Simulation summary

## an adlayer of NH on Al/Ir-terminated IrAl(110), 1.02 nm² cell
RPBE//rev-vdW-DF2 results
remark: not checked against measurements; the surface itself rearranges
integral formation energy per adsorbate at 9.8 nm⁻², NH$_3$(g)/H$_2$(g) references: 0.49 eV
integral formation energy per adsorbate at 11.7 nm⁻², NH$_3$(g)/H$_2$(g) references: 0.68 eV
integral formation energy per adsorbate at 12.7 nm⁻², NH$_3$(g)/H$_2$(g) references: 0.80 eV
integral formation energy per adsorbate at 13.7 nm⁻², NH$_3$(g)/H$_2$(g) references: 0.89 eV